| Crystal | Case | Method | Remark | Result |
|---|---|---|---|---|
| gaseous NiHI | name: hydridoiodonickel | ωB97M-V//ωB97X-D3(BJ) | not checked against measurements | vertical ionization energy 9.39 eV; adiabatic ionization energy (the cation is rearranged) 7.96 eV; adiabatic electron affinity 2.74 eV |
| an O vacancy near the interface of SiO2 on Si(110) | 2.6 Å into the amorphous SiO2 from interface 2, at a site bonded to 2 Si | DFT-HSE06 | one site in one model; this method missed its lab check | isotropic Si-29 hyperfine coupling of the atom with the most spin (charge state +1) -1103.1 MHz |